First-principles data

| Crystal | Symmetry | Case | Functional | Remark | Result | experiment |
|---|---|---|---|---|---|---|
| ordered Mg₀.₅Cd₀.₂₅Zn₀.₂₅Se(100) surface | I-42m | thickness t = 14.8 Å | WC | doubtful: it includes the strain energy of another functional's geometry | surface energy per unit area 1.12 J/m^2 | - |
| NbRh(010) surface | P2₁/m | thickness t = 6.8 Å | HSE03 | - | calculated VBM–CBM gap 0.00 eV | bulk NbRh (L1_0, P4/mmm): band gap 0 eV (a metal, no gap) |